Computed values

r²SCAN run on Y2ZrNiCu2Al3 in Amm2 finished: unscreened Drude plasma frequency ħω_p = 3.33 eV, smallest eigenvalue of the unscreened plasma frequency tensor = 2.80 eV, first (lowest) plasmon energy = 14.83 eV, fraction of incident sunlight absorbed by an opaque specimen = 44 %, daylight transmittance of a 10 nm film = 25 %, energy width ΔE of the hyperbolic window = 0.00 eV
r²SCAN+rVV10 run on InSb₂Se in C2/m, no. 12 finished: K/μ = 1.42, compressional wave velocity = 2.37 km s⁻¹, S-wave velocity V_S = 1.43 km s⁻¹, v_m = 1.58 km s⁻¹, Debye temperature (Θ_D) = 149 K, κ_min = 0.29 W/mK
r²SCAN+U run on Y3CoO6 in Cmc21 finished: effective hole mass along the crystallographic c axis = 1.9 m0, effective mass of holes in the b direction = 5.5 m0, effective mass of holes in the a direction = 8.1 m0
r²SCAN run on Ba₂MgAg₃Al₄ in P4̄m2, no. 115 finished: ρλ figure of merit along the worst transport axis = 29.7 ×10⁻¹⁶ Ω m²
r²SCAN run on YbGa4 in I4/mmm finished: Yb 5d orbital occupancy per atom = 1.7, mean energy of the filled ytterbium 5d states measured from the Fermi level = -4.25 eV, Yb 4f orbital occupancy per atom = 13.8, mean energy of the filled ytterbium 4f states measured from the Fermi level = -0.46 eV, Ga 4s orbital occupancy per atom = 1.0, mean energy of the filled gallium 4s states measured from the Fermi level = -7.06 eV
r²SCAN run on Nb5Ge3 in I4/mcm finished: interband ε_2 at 0.5 eV = 79, interband ε_2 at 0.75 eV = 46, interband ε_2 at 1 eV = 32, interband ε_2 at 1.25 eV = 30, interband ε_2 at 1.5 eV = 24, interband ε_2 at 2 eV = 20
r²SCAN run on Hf₆MnSn₂ in P6̄2m, no. 189 finished: MFA critical temperature T_c = 525 K, Curie-Weiss temperature θ_CW = 525 K, magnon bandwidth = 215 meV
r²SCAN+rVV10 run on Ba₃AuO in C2/m, no. 12 finished: interband ε_2 at 0.5 eV = 29, interband ε_2 at 0.75 eV = 24, interband ε_2 at 1 eV = 18, interband ε_2 at 1.25 eV = 12, interband ε_2 at 1.5 eV = 10, interband ε_2 at 2 eV = 7.6